DFT results

CsZnInP2 (cesium zinc indium phosphide) (space group #12), (010)-oriented surface, 6.2 Å thin film
functional: LDA
IP: 3.8 eV

K2AgVS4 (potassium silver vanadium sulfide) (space group #70), (010)-oriented surface, 9.6 Å thin film
functional: HSE06
IP: 5.4 eV

Fr2ThI6 (space group P-3m1), (0001) surface, 13.7 Å film
functional: PBEsol
IP: 5.8 eV

InSbTe2(11-20) slab (space group #160), 8.6 Å thin film
functional: PBEsol
IP: 4.5 eV

ordered Mg0.2Cd0.8S(11-20) slab (space group #160), 6.2 Å thin film
functional: PBEsol
IP: 5.9 eV

Ta2W2MoS10 (tantalum tungsten molybdenum sulfide), nanosheet
functional: optPBE-vdW
IP: 6.0 eV

chalcopyrite In0.5Ga0.5Sb(110) slab, 8.9 Å thin film
functional: WC
IP: 4.5 eV

cubic CaF2(311) slab, 9.8 Å thin film
functional: HSEsol
IP: 9.0 eV
experiment: CaF2 (Fm-3m): ionisation energy = 11.96 eV (printed as work function, counted from valence band top)